DFT results

Calculations on CaAu$_{2}$Zn$_{5}$(1 0 0) [Immm] (9.5 Å film) with PBEsol yield a surface energy per unit area of 0.99 J/m2.